Simulation summary

r²SCAN on HSE06 geometries gives C on O's site next to La on Hf's site in monoclinic HfO2 (P21/c) (charge 0, spin 1/2, on the O site with 4 Hf at a mean 2.20 Å, about C1 symmetry, nucleus: O with 1 C at 1.40 Å and 3 Hf at 2.21 to 2.38 Å, 1.4 Å from the atom with the most spin) a quadrupole coupling eQVzz/h of ¹⁷O of -7.19 MHz and a net spin on the atom (in its Voronoi cell) of 0.180 electrons.